{"compound": "Ir(211) with adsorbed P2", "method": "rev-vdW-DF2", "remark": "this method missed its lab check; a pose with a barely broken bond is lower; some starts fell apart, so it may be short-lived", "formation energy relative to PH3(g) and H2(g) [eV]": -4.12}
{"compound": "amorphous indium zinc oxide (1:3 In:Zn) with one O replaced by Cl", "system": "at an O site originally bonded to Zn at 1.92 Å, Zn at 2.15 Å, In at 2.17 Å, In at 2.43 Å, Fermi level at the conduction band minimum, against ½Cl2 and ½O2", "method": "HISS", "remark": "a learned potential made the glass; not checked against measurements; one site in one model", "formation energy at charge +1 [eV]": 1.92}
{"compound": "Ti(N(CH3)2)3 adsorbed on N/Ti-terminated TiN(100)", "method": "RPBE//rev-vdW-DF2", "remark": "the same calculation in rev-vdW-DF2 missed its lab check", "formation energy referenced to solid Ti and gas-phase CH4, NH3 and H2 [eV]": 5.86}
{"compound": "Mo(110) with adsorbed CH2CHCHCH", "method": "optB88-vdW//rev-vdW-DF2", "remark": "the same calculation in rev-vdW-DF2 missed its lab check", "formation energy relative to CH4(g) and H2(g) [eV]": 2.30}
{"compound": "N_O in amorphous In-Ga-Zn-O (In:Ga:Zn = 2:1:1)", "system": "at an O site originally bonded to In at 2.10 Å, In at 2.17 Å, In at 2.19 Å, In at 2.38 Å, Fermi level at the conduction band minimum, against ½N2 and ½O2", "method": "HSE06 (relaxed in HSE06)", "remark": "a learned potential made the glass; not checked against measurements, and a related check on crystals missed; one site in one model; includes a lasting rearrangement of the glass", "formation energy at charge +1 [eV]": 5.69}
{"compound": "Ir(CH2CHCH2)(CH2CHCH) on Al/Ir-terminated IrAl(110)", "method": "r2SCAN+rVV10//rev-vdW-DF2", "remark": "the same calculation in rev-vdW-DF2 missed its lab check", "formation energy referenced to solid Ir and gas-phase CH4 and H2 [eV]": 5.38}
{"compound": "MoN", "space_group": "Pnma", "system": "neutral Mo vacancy", "method": "r2SCAN", "remark": "not checked against measurements; the perfect host can distort, which makes this less sure", "E_f (bulk Mo reference) [eV]": 1.04}
{"compound": "tungsten disilicide", "space_group": "I4/mmm, #139", "system": "neutral W vacancy (V_W), rich limits set by the pure elements or spontaneous vacancies, ignoring other compounds", "method": "optB86b-vdW on r2SCAN geometries", "remark": "not checked against measurements; may not be converged with the cell's size", "formation energy under W-rich conditions [eV]": 2.93, "formation energy under Si-rich conditions [eV]": 2.01}
{"compound": "Co(0001) with adsorbed CH3CHCH", "method": "r2SCAN+rVV10//rev-vdW-DF2", "remark": "the same calculation in rev-vdW-DF2 missed its lab check", "formation energy relative to CH4(g) and H2(g) [eV]": 2.56}
{"compound": "cyclo[CH2CH2CH2CHCHCH]* on W(110)", "method": "rev-vdW-DF2", "remark": "this method missed its lab check", "formation energy relative to CH4(g) and H2(g) [eV]": 3.62}
{"compound": "substitutional F at the O site in amorphous Ga2O3", "system": "at an O site originally bonded to Ga at 1.85 Å, Ga at 1.85 Å, Ga at 1.96 Å, Fermi level at the conduction band minimum, against ½F2 and ½O2", "method": "r2SCAN", "remark": "a learned potential made the glass; not checked against measurements; one site in one model", "formation energy at charge +1 [eV]": -0.63}
{"compound": "interstitial oxygen in low-density amorphous InGaZnO4 (5.24 g/cm³)", "system": "at a site where it rests at charge 0 as a peroxide ion, with O bonded to Ga at 1.86 Å, In at 2.18 Å, and O bonded to Zn at 2.02 Å, In at 2.18 Å, Fermi level at the conduction band minimum, against ½O2", "method": "HISS", "remark": "a learned potential made the glass; not checked against measurements, and a related check on crystals missed; a single hole may be bound too weakly; one site in one model", "formation energy at charge -1 [eV]": -0.12}